Bi2Se2S (No. 160)
functional: r2SCAN+rVV10 and r2SCAN
Fröhlich α (electrons): 0.616
e⁻ polaron binding energy: 13 meV
electron polaron effective mass: 0.22 m_0
Fröhlich coupling constant α for holes: 0.977
hole-polaron binding energy Eb: 21 meV
polaron-renormalised hole mass: 0.66 m_0

MoP4 (No. 15)
functional: r2SCAN+SOC
remark: The undoped crystal's own electrons and holes change the coefficient by 10 μV/K or more up to 10²⁰ per cm³ at 300 K, up to 10²⁰ at 600 K and up to 10²⁰ at 900 K, and the second set's often at heavier doping and lower temperature too. Those values, of which some even have their sign reversed, hang on the overlap, and on giving electrons and holes the same relaxation time. r2SCAN can close a real gap. HSE06 gives these bands a gap of 0.03 eV
undoped Seebeck coefficient α at 300 K (scattering rate ∝ DOS): 12 μV K⁻¹
undoped Seebeck coefficient α at 600 K (scattering rate ∝ DOS): 24 μV K⁻¹
undoped Seebeck coefficient α at 900 K (scattering rate ∝ DOS): 32 μV K⁻¹

Ca2W3O8 (No. 8)
functional: r2SCAN+U
elastic tensor component C11: 220 GPa
elastic tensor component C12: 73.5 GPa
elastic tensor component C13: 105 GPa
elastic tensor component C22: 265 GPa
elastic tensor component C23: 104 GPa
elastic tensor component C33: 299 GPa

Sr3P3N7 (No. 13), electrons
functional: HSE06+SOC
maximum PF/τ at 300 K: 13 ×10¹⁰ W/(m K² s)
maximum PF/τ at 600 K: 22 ×10¹⁰ W/(m K² s)
maximum PF/τ at 900 K: 25 ×10¹⁰ W/(m K² s)